* LiGeTaO5 in No. 9: r²SCAN ρ 5.64 g/cm3, energy relative to competing phases 5 meV atom⁻¹, cohesive energy per atom 5.97 eV atom⁻¹
* Nb2PTe2 in R-3m: r2SCAN+rVV10 ρ 6.82 g/cm3, energy relative to competing phases 38 meV atom⁻¹, cohesive energy per atom 5.16 eV atom⁻¹, DOS at the Fermi level 0.41 per eV per atom